According to r2SCAN+U, Mn₂VO₅ [C2/c] has a shear modulus of 55 GPa and a Young's modulus of 142 GPa. According to r2SCAN+rVV10, Na6MgZr3Si2O8(PO4)4 [P1] has a shear modulus of 52 GPa and a Young's modulus of 128 GPa. At the DFT (r2SCAN) level, Fe₃Ga₂Si₄ [Cmcm] shows a shear modulus of 117 GPa and a Young's modulus of 290 GPa. According to r2SCAN+U, Li₄Mn₃OF₁₁ [P1] has a shear modulus of 25 GPa and a Young's modulus of 64 GPa.